Relaxed structures from a DFT study of SiMe4 adsorbed on hydroxylated bixbyite In2O3(111), with 3.4 bridging OH per nm²

They can include metastable forms and reference structures, such as a clean host or a free molecule. Learned potentials proposed many of the starting structures, and made any amorphous part.

A slab (C4H24In48O78Si), relaxed in r2SCAN+rVV10 with the first 49 atoms held:
155
Lattice="14.3236 0 0 -7.1618 12.4046 0 0 0 32" pbc="T T F"
H 4.276 0.312 5.001
H 11.913 3.546 5
H 5.291 8.563 5
H 0.086 6.326 5.257
H -1.729 9.163 5.256
H 1.632 9.319 5.257
O 4.125 0.157 5.938
O 12.12 3.493 5.937
O 5.232 8.755 5.94
O -0.043 6.332 6.211
O 1.694 9.202 6.211
O -1.659 9.272 6.21
O 3.449 5.996 6.622
O -3.696 6.417 6.621
O 0.241 12.394 6.621
O 8.838 3.029 6.812
O 5.363 3.233 6.812
O 7.277 6.14 6.812
O 10.528 0.131 6.859
O 2.008 3.218 6.858
O 8.942 9.053 6.859
In -1.904 5.331 7.169
In 3.492 8.091 7.17
In -1.595 11.385 7.169
In 3.666 1.933 7.328
In 7.031 1.986 7.265
In 10.812 2.209 7.328
In 9.084 5.096 7.264
In 5.364 5.319 7.264
In 7 8.26 7.328
In -0.003 8.269 7.389
In 1.7 5.216 7.525
In -3.497 8.32 7.525
In 1.79 11.269 7.525
In 0.347 2.245 7.673
In -5.394 10.978 7.673
In 5.04 11.583 7.672
O 1.87 0.644 7.817
O 12.826 1.298 7.816
O 6.782 10.46 7.818
O -0.257 4.351 8.133
O 3.517 10.007 8.134
O -3.268 10.448 8.133
O 5.279 0.783 8.196
O 11.002 4.181 8.196
O 5.197 7.437 8.195
O -1.653 7.294 8.305
O 1.667 7.327 8.305
O -0.021 10.185 8.306
O 7.313 2.249 9.327
O 5.451 4.944 9.326
O 8.719 5.214 9.328
O 10.551 1.844 9.524
O 3.479 2.342 9.525
O 7.447 8.217 9.526
O 1.94 4.879 9.689
O -3.907 8.28 9.691
O 1.958 11.646 9.69
O 0.29 2.019 9.848
O -5.559 11.139 9.848
O 5.259 11.647 9.849
In 2.055 0.872 10.17
In 5.414 1.284 10.205
In 12.534 1.345 10.169
In 10.503 4.052 10.206
In 5.564 7.072 10.204
In 6.886 10.186 10.167
In -0.001 4.137 10.313
In -3.58 10.332 10.315
In 3.57 10.337 10.315
In 7.161 4.136 10.366
In 8.759 1.201 10.458
In 3.819 4.216 10.458
In 1.784 6.923 10.452
In 8.902 6.989 10.464
In -2.059 7.393 10.456
In 0.267 10.49 10.457
O -0.299 6.247 10.772
O 1.89 9.023 10.771
O -1.604 9.53 10.778
O -1.936 3.385 10.949
O 5.19 9.04 10.946
O -3.265 12.384 10.949
O 6.874 0.052 11.129
O 10.841 5.933 11.135
O 3.767 6.419 11.123
O 5.6 3.042 11.376
O 8.888 3.332 11.374
O 6.993 6.034 11.377
O 12.645 0.939 12.314
O 1.65 0.978 12.315
O 7.183 10.484 12.311
O 9.134 0.848 12.458
O 0.265 3.942 12.49
O 3.328 4.065 12.461
O 9.021 7.488 12.466
O -3.878 10.198 12.494
O 3.594 10.658 12.499
O 1.496 6.966 12.779
O -1.86 7.623 12.81
O 0.376 10.217 12.798
In -0.347 6.029 12.953
In 2.102 9.076 12.951
In -1.76 9.688 12.96
In -1.695 3.052 13.111
In 5.36 9.417 13.104
In -3.673 12.341 13.111
In 14.32 -0.001 13.215
In 7.33 0.011 13.32
In 3.506 6.044 13.311
In 10.653 6.349 13.329
In 8.964 2.956 13.446
In 5.236 3.162 13.45
In 7.282 6.289 13.45
In 10.832 0.175 13.464
In 1.893 2.931 13.465
In 8.75 9.298 13.466
O -2.005 5.055 13.777
O 3.789 8.127 13.762
O -1.781 11.614 13.776
O 7.056 2.123 13.893
O 8.959 5.051 13.893
O 5.47 5.232 13.895
O 3.677 1.837 14.043
O 10.889 2.267 14.044
O 6.907 8.302 14.045
O 0.029 1.94 14.405
O -5.5 11.405 14.405
O 5.461 11.461 14.395
O 2.168 4.793 14.693
O -4.114 8.125 14.703
O 1.914 11.941 14.734
H 1.397 7.777 15.173
H 5.48 11.287 15.343
H -0.112 1.943 15.358
H -5.43 11.518 15.359
H 0.979 9.494 15.501
H 2.355 4.764 15.636
H -4.252 7.971 15.642
H 1.841 12.311 15.62
C 1.105 8.498 15.944
H 4.411 9.087 15.995
H 0.13 8.182 16.325
H 3.502 10.558 16.4
H 3.561 6.423 16.757
C 3.858 9.598 16.787
Si 2.403 8.537 17.303
C 3.002 6.791 17.623
H 4.533 9.782 17.628
H 2.167 6.111 17.812
H 3.67 6.743 18.485
H 1.244 10.263 18.663
C 1.623 9.255 18.848
H 0.783 8.646 19.189
H 2.343 9.318 19.668

A slab (C4H24In48O78Si), relaxed in r2SCAN+rVV10 with the first 49 atoms held:
155
Lattice="14.3236 0 0 -7.1618 12.4046 0 0 0 32" pbc="T T F"
H 4.276 0.312 5.001
H 11.913 3.546 5
H 5.291 8.563 5
H 0.086 6.326 5.257
H -1.729 9.163 5.256
H 1.632 9.319 5.257
O 4.125 0.157 5.938
O 12.12 3.493 5.937
O 5.232 8.755 5.94
O -0.043 6.332 6.211
O 1.694 9.202 6.211
O -1.659 9.272 6.21
O 3.449 5.996 6.622
O -3.696 6.417 6.621
O 0.241 12.394 6.621
O 8.838 3.029 6.812
O 5.363 3.233 6.812
O 7.277 6.14 6.812
O 10.528 0.131 6.859
O 2.008 3.218 6.858
O 8.942 9.053 6.859
In -1.904 5.331 7.169
In 3.492 8.091 7.17
In -1.595 11.385 7.169
In 3.666 1.933 7.328
In 7.031 1.986 7.265
In 10.812 2.209 7.328
In 9.084 5.096 7.264
In 5.364 5.319 7.264
In 7 8.26 7.328
In -0.003 8.269 7.389
In 1.7 5.216 7.525
In -3.497 8.32 7.525
In 1.79 11.269 7.525
In 0.347 2.245 7.673
In -5.394 10.978 7.673
In 5.04 11.583 7.672
O 1.87 0.644 7.817
O 12.826 1.298 7.816
O 6.782 10.46 7.818
O -0.257 4.351 8.133
O 3.517 10.007 8.134
O -3.268 10.448 8.133
O 5.279 0.783 8.196
O 11.002 4.181 8.196
O 5.197 7.437 8.195
O -1.653 7.294 8.305
O 1.667 7.327 8.305
O -0.021 10.185 8.306
O 7.313 2.249 9.327
O 5.451 4.944 9.326
O 8.719 5.214 9.328
O 10.551 1.844 9.524
O 3.479 2.342 9.525
O 7.447 8.217 9.526
O 1.94 4.879 9.689
O -3.907 8.28 9.691
O 1.958 11.646 9.69
O 0.29 2.019 9.848
O -5.559 11.139 9.848
O 5.259 11.647 9.849
In 2.056 0.872 10.17
In 5.414 1.284 10.205
In 12.534 1.345 10.169
In 10.503 4.052 10.206
In 5.564 7.072 10.204
In 6.886 10.186 10.167
In -0.001 4.137 10.313
In -3.58 10.332 10.315
In 3.57 10.337 10.315
In 7.161 4.136 10.366
In 8.759 1.2 10.458
In 3.819 4.216 10.458
In 1.784 6.923 10.452
In 8.902 6.989 10.464
In -2.059 7.393 10.456
In 0.267 10.49 10.457
O -0.299 6.247 10.772
O 1.89 9.024 10.771
O -1.604 9.53 10.778
O -1.935 3.385 10.949
O 5.19 9.04 10.946
O -3.265 12.384 10.949
O 6.874 0.052 11.129
O 10.841 5.933 11.135
O 3.767 6.419 11.123
O 5.601 3.041 11.376
O 8.888 3.332 11.374
O 6.993 6.034 11.377
O 12.645 0.94 12.314
O 1.65 0.978 12.315
O 7.183 10.484 12.311
O 9.134 0.848 12.458
O 0.265 3.943 12.49
O 3.328 4.065 12.461
O 9.021 7.488 12.466
O -3.878 10.198 12.494
O 3.594 10.658 12.499
O 1.496 6.966 12.78
O -1.86 7.623 12.81
O 0.376 10.217 12.798
In -0.347 6.029 12.953
In 2.102 9.076 12.952
In -1.76 9.688 12.96
In -1.695 3.052 13.111
In 5.36 9.417 13.104
In -3.672 12.341 13.111
In 14.32 -0.001 13.215
In 7.33 0.011 13.32
In 3.505 6.044 13.311
In 10.653 6.349 13.329
In 8.964 2.956 13.446
In 5.236 3.162 13.45
In 7.282 6.289 13.45
In 10.832 0.175 13.465
In 1.893 2.931 13.465
In 8.75 9.298 13.466
O -2.005 5.055 13.777
O 3.79 8.128 13.762
O -1.781 11.614 13.776
O 7.056 2.122 13.893
O 8.959 5.051 13.893
O 5.47 5.232 13.896
O 3.677 1.837 14.043
O 10.889 2.267 14.044
O 6.907 8.302 14.044
O 0.029 1.94 14.405
O -5.5 11.405 14.405
O 5.461 11.462 14.395
O 2.168 4.792 14.693
O -4.114 8.125 14.703
O 1.915 11.941 14.735
H 1.404 7.781 15.178
H 5.48 11.287 15.343
H -0.112 1.943 15.358
H -5.43 11.518 15.359
H 0.997 9.5 15.512
H 2.359 4.763 15.635
H -4.252 7.972 15.642
H 1.841 12.31 15.62
C 1.121 8.503 15.952
H 4.424 9.103 15.99
H 0.146 8.192 16.339
H 3.514 10.567 16.418
H 3.591 6.429 16.725
C 3.876 9.604 16.792
Si 2.428 8.531 17.304
C 3.036 6.784 17.599
H 4.555 9.78 17.63
H 2.206 6.098 17.787
H 3.712 6.729 18.456
H 1.271 10.234 18.695
C 1.656 9.226 18.863
H 0.821 8.608 19.203
H 2.382 9.281 19.678

A slab (C4H24In48O78Si), relaxed in r2SCAN+rVV10 with the first 49 atoms held:
155
Lattice="14.3236 0 0 -7.1618 12.4046 0 0 0 32" pbc="T T F"
H 4.276 0.312 5.001
H 11.913 3.546 5
H 5.291 8.563 5
H 0.086 6.326 5.257
H -1.729 9.163 5.256
H 1.632 9.319 5.257
O 4.125 0.157 5.938
O 12.12 3.493 5.937
O 5.232 8.755 5.94
O -0.043 6.332 6.211
O 1.694 9.202 6.211
O -1.659 9.272 6.21
O 3.449 5.996 6.622
O -3.696 6.417 6.621
O 0.241 12.394 6.621
O 8.838 3.029 6.812
O 5.363 3.233 6.812
O 7.277 6.14 6.812
O 10.528 0.131 6.859
O 2.008 3.218 6.858
O 8.942 9.053 6.859
In -1.904 5.331 7.169
In 3.492 8.091 7.17
In -1.595 11.385 7.169
In 3.666 1.933 7.328
In 7.031 1.986 7.265
In 10.812 2.209 7.328
In 9.084 5.096 7.264
In 5.364 5.319 7.264
In 7 8.26 7.328
In -0.003 8.269 7.389
In 1.7 5.216 7.525
In -3.497 8.32 7.525
In 1.79 11.269 7.525
In 0.347 2.245 7.673
In -5.394 10.978 7.673
In 5.04 11.583 7.672
O 1.87 0.644 7.817
O 12.826 1.298 7.816
O 6.782 10.46 7.818
O -0.257 4.351 8.133
O 3.517 10.007 8.134
O -3.268 10.448 8.133
O 5.279 0.783 8.196
O 11.002 4.181 8.196
O 5.197 7.437 8.195
O -1.653 7.294 8.305
O 1.667 7.327 8.305
O -0.021 10.185 8.306
O 7.314 2.242 9.328
O 5.452 4.942 9.325
O 8.714 5.209 9.325
O 10.553 1.843 9.525
O 3.48 2.341 9.523
O 7.447 8.218 9.526
O 1.939 4.879 9.689
O -3.908 8.281 9.69
O 1.959 11.645 9.69
O 0.291 2.024 9.85
O -5.561 11.14 9.849
O 5.261 11.647 9.849
In 2.055 0.874 10.169
In 5.416 1.279 10.206
In 12.537 1.346 10.169
In 10.501 4.047 10.204
In 5.565 7.072 10.204
In 6.886 10.185 10.171
In -0.002 4.142 10.319
In -3.581 10.334 10.312
In 3.573 10.337 10.316
In 7.16 4.132 10.365
In 8.761 1.198 10.46
In 3.819 4.215 10.455
In 1.784 6.921 10.456
In 8.901 6.985 10.459
In -2.062 7.392 10.456
In 0.268 10.487 10.454
O -0.3 6.249 10.777
O 1.889 9.027 10.773
O -1.604 9.539 10.773
O -1.934 3.386 10.95
O -3.266 12.385 10.95
O 5.191 9.039 10.95
O 6.875 0.042 11.136
O 10.83 5.928 11.125
O 3.77 6.419 11.122
O 5.601 3.037 11.374
O 8.886 3.328 11.375
O 6.993 6.031 11.375
O 12.646 0.942 12.315
O 1.649 0.981 12.314
O 7.18 10.485 12.316
O 9.134 0.843 12.458
O 0.264 3.956 12.504
O 3.328 4.064 12.455
O 9.016 7.488 12.462
O -3.884 10.202 12.492
O 3.602 10.66 12.5
O 1.505 6.957 12.77
O -1.887 7.625 12.771
O 0.371 10.192 12.831
In 2.112 9.07 12.948
In -0.355 6.048 12.968
In -1.774 9.688 12.951
In -1.696 3.059 13.112
In 5.36 9.412 13.114
In -3.675 12.344 13.111
In 14.32 0.001 13.214
In 7.331 0.005 13.325
In 3.506 6.044 13.313
In 10.644 6.344 13.316
In 8.962 2.953 13.447
In 5.236 3.159 13.445
In 7.279 6.286 13.447
In 10.834 0.178 13.465
In 1.893 2.934 13.463
In 8.75 9.297 13.464
O -2.018 5.059 13.77
O 3.788 8.13 13.773
O -1.783 11.612 13.774
O 7.053 2.118 13.892
O 8.953 5.049 13.892
O 5.469 5.229 13.892
O 3.676 1.837 14.045
O 10.889 2.269 14.042
O 6.911 8.299 14.046
O 0.03 1.94 14.406
O -5.5 11.407 14.406
O 5.459 11.462 14.407
O 2.21 4.773 14.727
H -0.043 8.041 14.747
O -4.105 8.128 14.704
O 1.917 11.946 14.721
H -0.107 1.95 15.359
H 5.513 11.335 15.36
H -5.422 11.523 15.358
H 2.542 4.655 15.623
H 0.61 6.626 15.607
H -4.281 7.955 15.633
H 1.847 12.217 15.641
C -0.097 7.46 15.676
H -1.114 7.067 15.767
H 2.196 9.85 15.986
H -0.774 10.604 16.066
H 2.797 8.367 16.735
C 2.104 9.202 16.864
C -0.835 10.075 17.023
Si 0.341 8.621 17.087
H -1.872 9.748 17.142
H 2.436 9.783 17.73
H -0.626 10.801 17.813
C 0.164 7.709 18.713
H 0.834 6.847 18.756
H -0.856 7.343 18.855
H 0.405 8.357 19.558

A slab (C4H24In48O78Si), relaxed in r2SCAN+rVV10 with the first 49 atoms held:
155
Lattice="14.3236 0 0 -7.1618 12.4046 0 0 0 32" pbc="T T F"
H 4.276 0.312 5.001
H 11.913 3.546 5
H 5.291 8.563 5
H 0.086 6.326 5.257
H -1.729 9.163 5.256
H 1.632 9.319 5.257
O 4.125 0.157 5.938
O 12.12 3.493 5.937
O 5.232 8.755 5.94
O -0.043 6.332 6.211
O 1.694 9.202 6.211
O -1.659 9.272 6.21
O 3.449 5.996 6.622
O -3.696 6.417 6.621
O 0.241 12.394 6.621
O 8.838 3.029 6.812
O 5.363 3.233 6.812
O 7.277 6.14 6.812
O 10.528 0.131 6.859
O 2.008 3.218 6.858
O 8.942 9.053 6.859
In -1.904 5.331 7.169
In 3.492 8.091 7.17
In -1.595 11.385 7.169
In 3.666 1.933 7.328
In 7.031 1.986 7.265
In 10.812 2.209 7.328
In 9.084 5.096 7.264
In 5.364 5.319 7.264
In 7 8.26 7.328
In -0.003 8.269 7.389
In 1.7 5.216 7.525
In -3.497 8.32 7.525
In 1.79 11.269 7.525
In 0.347 2.245 7.673
In -5.394 10.978 7.673
In 5.04 11.583 7.672
O 1.87 0.644 7.817
O 12.826 1.298 7.816
O 6.782 10.46 7.818
O -0.257 4.351 8.133
O 3.517 10.007 8.134
O -3.268 10.448 8.133
O 5.279 0.783 8.196
O 11.002 4.181 8.196
O 5.197 7.437 8.195
O -1.653 7.294 8.305
O 1.667 7.327 8.305
O -0.021 10.185 8.306
O 7.312 2.25 9.327
O 5.444 4.945 9.328
O 8.716 5.21 9.326
O 10.551 1.844 9.525
O 3.479 2.342 9.526
O 7.446 8.217 9.524
O 1.939 4.882 9.691
O -3.907 8.279 9.689
O 1.961 11.646 9.689
O 0.29 2.022 9.848
O -5.559 11.137 9.849
O 5.263 11.647 9.848
In 2.054 0.872 10.167
In 5.412 1.284 10.205
In 12.536 1.345 10.17
In 10.5 4.048 10.205
In 5.559 7.071 10.205
In 6.887 10.184 10.169
In -0.001 4.139 10.316
In -3.579 10.329 10.314
In 3.575 10.337 10.313
In 7.157 4.135 10.366
In 8.759 1.201 10.458
In 3.815 4.217 10.464
In 1.784 6.926 10.455
In 8.9 6.987 10.458
In -2.061 7.392 10.456
In 0.27 10.489 10.453
O -0.294 6.252 10.778
O 1.896 9.024 10.773
O -1.602 9.53 10.772
O -1.935 3.386 10.949
O 5.193 9.037 10.949
O -3.267 12.381 10.946
O 6.877 0.054 11.123
O 10.837 5.929 11.13
O 3.76 6.423 11.135
O 5.597 3.04 11.378
O 8.885 3.331 11.376
O 6.99 6.032 11.374
O 12.647 0.941 12.315
O 1.648 0.98 12.31
O 7.182 10.483 12.313
O 9.134 0.851 12.46
O 0.264 3.948 12.494
O 3.324 4.069 12.466
O 9.017 7.488 12.458
O -3.87 10.19 12.499
O 3.609 10.664 12.491
O 1.485 6.983 12.81
O -1.878 7.623 12.8
O 0.376 10.218 12.781
In -0.353 6.037 12.96
In 2.109 9.09 12.953
In -1.754 9.689 12.953
In -1.695 3.055 13.111
In 5.361 9.412 13.111
In -3.679 12.34 13.103
In 14.321 -0.001 13.214
In 7.332 0.015 13.31
In 3.494 6.052 13.329
In 10.645 6.345 13.321
In 8.963 2.955 13.45
In 7.277 6.287 13.446
In 10.834 0.175 13.465
In 1.891 2.93 13.466
In 5.231 3.163 13.45
In 8.751 9.295 13.464
O -2.011 5.056 13.776
O 3.782 8.142 13.776
O -1.777 11.625 13.761
O 7.053 2.122 13.896
O 8.953 5.051 13.894
O 5.465 5.234 13.893
O 3.676 1.831 14.045
O 10.89 2.268 14.043
O 6.91 8.298 14.044
O 0.029 1.94 14.405
O -5.501 11.405 14.393
O 5.462 11.461 14.405
O 2.178 4.78 14.703
O -4.141 8.096 14.734
O 1.921 11.89 14.694
H -0.288 9.767 15.186
H -5.358 11.51 15.341
H -0.104 1.944 15.358
H 5.529 11.338 15.358
H -1.57 8.555 15.529
H 2.378 4.738 15.642
H -4.42 7.85 15.622
H 1.849 12.077 15.634
C -0.773 9.17 15.965
H -2.969 11.731 15.988
H -0.015 8.489 16.364
H -3.759 10.193 16.401
H -0.236 12.363 16.692
C -3.122 10.996 16.784
Si -1.459 10.302 17.301
H -3.625 11.483 17.623
C -0.265 11.719 17.576
H 0.747 11.356 17.776
H -0.566 12.342 18.421
H -2.337 8.46 18.719
C -1.663 9.307 18.875
H -0.707 8.906 19.219
H -2.078 9.916 19.682

A slab (C4H24In48O78Si), relaxed in r2SCAN+rVV10 with the first 49 atoms held:
155
Lattice="14.3236 0 0 -7.1618 12.4046 0 0 0 32" pbc="T T F"
H 4.276 0.312 5.001
H 11.913 3.546 5
H 5.291 8.563 5
H 0.086 6.326 5.257
H -1.729 9.163 5.256
H 1.632 9.319 5.257
O 4.125 0.157 5.938
O 12.12 3.493 5.937
O 5.232 8.755 5.94
O -0.043 6.332 6.211
O 1.694 9.202 6.211
O -1.659 9.272 6.21
O 3.449 5.996 6.622
O -3.696 6.417 6.621
O 0.241 12.394 6.621
O 8.838 3.029 6.812
O 5.363 3.233 6.812
O 7.277 6.14 6.812
O 10.528 0.131 6.859
O 2.008 3.218 6.858
O 8.942 9.053 6.859
In -1.904 5.331 7.169
In 3.492 8.091 7.17
In -1.595 11.385 7.169
In 3.666 1.933 7.328
In 7.031 1.986 7.265
In 10.812 2.209 7.328
In 9.084 5.096 7.264
In 5.364 5.319 7.264
In 7 8.26 7.328
In -0.003 8.269 7.389
In 1.7 5.216 7.525
In -3.497 8.32 7.525
In 1.79 11.269 7.525
In 0.347 2.245 7.673
In -5.394 10.978 7.673
In 5.04 11.583 7.672
O 1.87 0.644 7.817
O 12.826 1.298 7.816
O 6.782 10.46 7.818
O -0.257 4.351 8.133
O 3.517 10.007 8.134
O -3.268 10.448 8.133
O 5.279 0.783 8.196
O 11.002 4.181 8.196
O 5.197 7.437 8.195
O -1.653 7.294 8.305
O 1.667 7.327 8.305
O -0.021 10.185 8.306
O 7.309 2.245 9.342
O 8.725 5.187 9.329
O 5.492 4.981 9.374
O 10.541 1.857 9.541
O 3.491 2.338 9.547
O 7.449 8.222 9.544
O 1.95 4.892 9.701
O -3.907 8.258 9.719
O 1.953 11.645 9.692
O 0.278 2.024 9.858
O -5.551 11.13 9.856
O 5.248 11.659 9.851
In 6.871 10.217 10.135
In 2.048 0.87 10.166
In 5.412 1.277 10.21
In 12.528 1.358 10.164
In 10.486 4.036 10.209
In 5.576 7.078 10.214
In -0.001 4.139 10.304
In -3.555 10.339 10.288
In 3.565 10.339 10.302
In 7.172 4.124 10.386
In 1.799 6.931 10.449
In 8.891 6.972 10.391
In 0.269 10.477 10.446
In 8.752 1.183 10.465
In 3.823 4.218 10.473
In -2.049 7.379 10.468
O -0.306 6.241 10.811
O 1.895 9.024 10.79
O -1.595 9.494 10.79
O 5.196 9.044 10.928
O -1.962 3.433 10.977
O -3.268 12.367 10.977
O 6.861 0.029 11.144
O 3.794 6.411 11.16
O 10.672 6.013 11.259
O 5.612 3.05 11.399
O 8.882 3.334 11.404
O 7.163 6.131 11.443
O 12.633 0.938 12.315
O 1.641 0.96 12.316
O 7.151 10.512 12.298
O -3.885 10.062 12.447
O 9.116 0.832 12.474
O 0.274 3.913 12.468
O 3.328 4.046 12.483
O 3.608 10.658 12.492
O 1.52 6.987 12.805
O 0.37 10.193 12.83
O -1.856 7.553 12.888
In -0.273 5.983 12.997
In 2.126 9.092 12.973
In -1.732 9.636 12.953
In -1.678 3.002 13.126
In 5.351 9.398 13.071
In -3.694 12.315 13.116
In 14.306 0.018 13.237
In 3.461 6.036 13.341
In 0.152 12.377 13.334
In -3.538 6.141 13.395
In 8.697 9.418 13.382
In 10.825 0.159 13.478
In 1.877 2.906 13.455
In 8.947 2.894 13.459
In 5.197 3.092 13.465
In 7.156 6.108 13.548
O 3.822 8.126 13.792
O 7.032 8.191 13.79
O -1.821 11.564 13.782
O 7.031 2.085 13.925
O -1.895 4.97 13.887
O 8.959 5.065 13.88
O 5.386 5.155 13.986
O 3.642 1.798 14.083
O 10.878 2.255 14.06
O 0.018 1.93 14.421
O -4.437 7.854 14.398
O -5.472 11.374 14.384
O 5.479 11.426 14.41
O 2.076 4.783 14.676
O 1.924 11.879 14.717
H 9.318 7.477 15.084
H -5.171 11.442 15.318
H -0.077 1.933 15.381
H 5.549 11.325 15.367
H 2.183 4.772 15.632
H 1.869 12.098 15.652
H 5.279 0.997 15.993
H -3.664 9.52 16.043
H -2.258 10.596 16.136
H 2.336 1.899 16.181
C -3.184 10.3 16.636
O -4.077 11.413 16.732
C 5.238 0.909 17.082
C 2.234 1.613 17.231
H 6.017 0.213 17.4
H 1.235 1.204 17.406
H 5.48 1.887 17.507
Si 3.548 0.354 17.616
H -2.96 9.896 17.628
H 2.344 2.509 17.845
C -3.623 12.308 19.427
H -2.897 11.523 19.654
H -4.606 11.958 19.748
H 3.801 0.77 20.04

A slab (H12In48O78), relaxed in r2SCAN+rVV10 with the first 49 atoms held:
138
Lattice="14.3236 0 0 -7.1618 12.4046 0 0 0 28" pbc="T T F"
H 4.276 0.312 5.001
H 11.913 3.546 5
H 5.291 8.563 5
H 0.086 6.326 5.257
H -1.729 9.163 5.256
H 1.632 9.319 5.257
O 4.125 0.157 5.938
O 12.12 3.493 5.937
O 5.232 8.755 5.94
O -0.043 6.332 6.211
O 1.694 9.202 6.211
O -1.659 9.272 6.21
O 3.449 5.996 6.622
O -3.696 6.417 6.621
O 0.241 12.394 6.621
O 8.838 3.029 6.812
O 5.363 3.233 6.812
O 7.277 6.14 6.812
O 10.528 0.131 6.859
O 2.008 3.218 6.858
O 8.942 9.053 6.859
In -1.904 5.331 7.169
In 3.492 8.091 7.17
In -1.595 11.385 7.169
In 3.666 1.933 7.328
In 7.031 1.986 7.265
In 10.812 2.209 7.328
In 9.084 5.096 7.264
In 5.364 5.319 7.264
In 7 8.26 7.328
In -0.003 8.269 7.389
In 1.7 5.216 7.525
In -3.497 8.32 7.525
In 1.79 11.269 7.525
In 0.347 2.245 7.673
In -5.394 10.978 7.673
In 5.04 11.583 7.672
O 1.87 0.644 7.817
O 12.826 1.298 7.816
O 6.782 10.46 7.818
O -0.257 4.351 8.133
O 3.517 10.007 8.134
O -3.268 10.448 8.133
O 5.279 0.783 8.196
O 11.002 4.181 8.196
O 5.197 7.437 8.195
O -1.653 7.294 8.305
O 1.667 7.327 8.305
O -0.021 10.185 8.306
O 7.313 2.246 9.328
O 5.448 4.945 9.328
O 8.718 5.211 9.328
O 10.55 1.843 9.525
O 3.479 2.343 9.525
O 7.448 8.216 9.525
O 1.94 4.882 9.69
O -3.907 8.279 9.69
O 1.958 11.645 9.69
O 0.29 2.021 9.848
O -5.56 11.139 9.848
O 5.262 11.647 9.847
In 2.056 0.872 10.168
In 5.415 1.282 10.206
In 12.535 1.345 10.168
In 10.501 4.049 10.206
In 5.562 7.071 10.205
In 6.886 10.184 10.168
In 0 4.138 10.313
In -3.581 10.332 10.313
In 3.573 10.337 10.313
In 7.159 4.134 10.366
In 8.758 1.198 10.462
In 3.817 4.217 10.462
In 1.785 6.927 10.455
In 8.902 6.987 10.462
In -2.059 7.392 10.455
In 0.266 10.488 10.456
O -0.294 6.25 10.775
O 1.891 9.026 10.775
O -1.605 9.53 10.775
O -1.934 3.386 10.947
O 5.192 9.037 10.947
O -3.265 12.383 10.947
O 6.874 0.047 11.132
O 10.841 5.93 11.132
O 3.762 6.424 11.132
O 5.598 3.041 11.375
O 8.886 3.328 11.375
O 6.993 6.033 11.375
O 12.646 0.94 12.312
O 1.65 0.978 12.312
O 7.181 10.483 12.312
O 9.13 0.845 12.463
O 0.265 3.944 12.49
O 3.325 4.071 12.463
O 9.022 7.485 12.463
O -3.882 10.198 12.49
O 3.608 10.663 12.49
O 1.488 6.98 12.806
O -1.865 7.622 12.807
O 0.368 10.204 12.807
In -0.348 6.03 12.955
In 2.108 9.089 12.955
In -1.769 9.687 12.954
In -1.695 3.053 13.109
In 5.36 9.411 13.109
In -3.674 12.342 13.109
In 14.321 -0.001 13.209
In 7.328 0.004 13.327
In 3.498 6.052 13.327
In 10.651 6.346 13.327
In 8.961 2.951 13.449
In 5.234 3.164 13.449
In 7.282 6.286 13.449
In 10.834 0.175 13.463
In 1.893 2.931 13.463
In 8.75 9.295 13.463
O -2.007 5.054 13.775
O 3.783 8.141 13.775
O -1.785 11.612 13.775
O 7.051 2.119 13.891
O 8.957 5.048 13.891
O 5.468 5.234 13.891
O 3.676 1.836 14.04
O 10.89 2.267 14.04
O 6.91 8.298 14.04
O 0.029 1.939 14.403
O -5.501 11.406 14.403
O 5.463 11.461 14.403
O 2.177 4.78 14.7
O -4.115 8.124 14.701
O 1.929 11.9 14.7
H -0.11 1.948 15.356
H 5.525 11.337 15.356
H -5.425 11.521 15.356
H 2.372 4.74 15.64
H -4.244 7.976 15.642
H 1.866 12.09 15.64
